First-principles data

formula  space group  case  theory  E_f [eV]
Bi2O2Sr5  P4/mmm  neutral Va_Bi, Wyckoff 1d, x = 0.5, y = 0.5, z = 0.5, bismuth-rich growth conditions  r2SCAN+rVV10  3.6
ZrP2  Pnma  neutral P vacancy, site 4c at 0.11 0.25 0.46, P-rich  r2SCAN  1.1
O4RuSr  I4_1/a  neutral Va_O, O-rich growth conditions  r2SCAN  2.5
BaNiS2  P4/nmm  neutral Va_S, Wyckoff position 2a at (0.75, 0.25, 0), S-rich limit  r2SCAN  1.3